formula	symmetry	functional	lowest optical phonon at the zone centre (negative if imaginary) [cm⁻¹]
HfSbTe4	C2/m, monoclinic	rVV10	34.18